compound; space group; case; theory; remark; conduction band minimum below the vacuum level [eV]
In3BAs2Sb2; No. 8; (010) slab, 4.2 Å thick film; HSE06 hybrid DFT; -; 3.62
Mg2Cd3SSe4; No. 160; (11-20) slab, 6.3 Å thick film; HSE06 hybrid DFT; -; 3.53
ScAgSe2; No. 164; (10-10) slab, 6.7 Å thick film; HSE06 hybrid DFT; -; 3.75
Pb2O3; No. 62; (001) slab, 11.7 Å thick film; r2SCAN meta-GGA; doubtful: the cells may differ in a second way, such as a distortion that only some of them made, so their differences needn't come from the stated change; 3.94